Simulation summary

1. In3Ga2P5 in I-4m2: evGW0@r2SCAN computed VBM–CBM gap 1.80 eV
2. Co4IrNi3 in #156: r2SCAN average DOS within approximately ±0.2 eV of the Fermi level 0.957 states/eV per atom, spin polarization near the Fermi level -59.73 %, shear modulus (VRH average) 106.2 GPa, modulus of elasticity (Hill average) 275.5 GPa, stiffness matrix element C11 405.9 GPa, stiffness matrix element C12 172.8 GPa
3. Cd4Se5TeZn2 in #8, neutral missing Zn atom (next to 3 Se and 1 Te), 36-atom supercell: HSE06 (remark: doubtful: the moment doesn't fit the electron count, so bands are partly filled on this k-mesh) computed largest Eg near the Fermi energy 1.276 eV, computed energy of the lowest unoccupied state relative to the highest occupied state 0.000 eV, net spin magnetic moment per cell 1.499 μ_B, highest spin magnetic moment among all atomic sites 0.527 μ_B
4. Li2HgSnTe4 in I-42m, Cd substituting for Hg, 1 in 4: LDA computed largest Eg near the Fermi energy 0.509 eV, computed energy of the lowest unoccupied state relative to the highest occupied state 0.509 eV
5. LiCrSe2, (11-20) film, about 7 Å thick ({110} on the underlying cubic axes), with K for the outermost Li: WC computed VBM–CBM gap 0.00 eV
6. PbSn5Se6 in C2/m, neutral F interstitial, 36-atom cell, from the pure elements: HSE06 (remark: doubtful: it includes the strain energy of another functional's geometry) E_f -2.39 eV
7. Ir2La5Sn in #69: HSE06 average DOS within approximately ±0.4 eV of the Fermi level 0.785 states/eV per atom
8. Ba2CaFeO6 in #225: LDA (remark: doubtful: it includes the strain energy of another functional's geometry) ΔHf -2.67 eV/atom
9. Mo2O9Zn3 in #11, substitutional Te impurity at the Zn site (site 2 of 3), sublattice concentration 1/6: r2SCAN lattice parameter along the a axis 7.947 Å, b 7.148 Å, cell length c 9.107 Å, average bond length at the dopant site (5 nearest neighbors) 2.377 Å, change in average atomic volume 6.773 %
10. SnY6Zn5 in #12, substitutional Ni impurity at the Zn site (site 2 of 3), sublattice concentration 1/10: r2SCAN lattice parameter along the a axis 8.779 Å, b 15.21 Å, cell length c 5.066 Å, average bond length at the dopant site (8 nearest neighbors) 2.999 Å, change in average atomic volume -1.406 %
11. Mg9LaY2 in C2/m, neutral Mg-on-Y antisite, 36-atom cell, from the pure elements: PET-OMat-S (machine-learned potential) E_f 0.29 eV
12. H6NC2OCl in #11, substitutional Si impurity at the N site, sublattice concentration 1/4: PBEsol net spin magnetic moment per cell 1 μ_B, highest spin magnetic moment among all atomic sites 0.652 μ_B
13. AgAuLa4Li2O4Se4 in #121: vdW-DF3-opt2 direction-averaged hole mass mh (harmonic mean) 0.510 m0
14. AsBaSbZn2 in #129, (100) surface, film thickness 4.8 Å: r2SCAN surface energy 0.49 J/m^2
15. Cd3Se4Te4Zn5 in #160, substitutional Br impurity at the Se site (site 2 of 4), 8.33% Br doping: HSE06 computed energy of the lowest unoccupied state relative to the highest occupied state 0.000 eV
16. AlIn5P4Sb2 in #156, neutral Al-on-Sb antisite defect (site 2 of 2), 36-atom supercell, referenced to the pure elements: SevenNet-0 (machine-learned potential) E_f 0.91 eV
17. GeLa2Ni4P3 in #115: LDA average DOS within approximately ±0.4 eV of the Fermi level 0.540 states/eV per atom
18. CaCl6SbTl in #149: PBEsol stiffness matrix element C13 12.29 GPa, stiffness matrix element C33 14.14 GPa, stiffness matrix element C44 7.51 GPa, isotropic Poisson ratio (VRH) 0.345, polycrystalline P-wave velocity 2.646 km/s, transverse sound velocity vt of the polycrystalline aggregate 1.287 km/s
19. AlIn3O6 in #187, neutral missing O atom (next to 4 In), 30-atom supercell, referenced to the pure elements: HSE06 (remark: doubtful: it includes the strain energy of another functional's geometry) E_f 3.71 eV
20. Cd5S4Se2Zn in #25: Hartree-Fock computed largest Eg near the Fermi energy 8.178 eV, computed energy of the lowest unoccupied state relative to the highest occupied state 8.178 eV
21. Al3Hf2Ti2 in #65, neutral Al-on-Hf antisite defect, 28-atom supercell, referenced to the pure elements: mBEEF (remark: doubtful: it includes the strain energy of another functional's geometry) E_f 0.72 eV
22. Mo2NbTa in #35, (010) surface, film thickness 11.4 Å: PBEsol electron work function 4.65 eV
23. In3Se in R-3m, (11-20) surface, 9.8 Å film: PBEsol average DOS within approximately ±0.2 eV of the Fermi level 0.432 states/eV per atom
24. GeHf2 in #140: optPBE-vdW (remark: doubtful: it includes the strain energy of another functional's geometry) ΔHf -0.62 eV/atom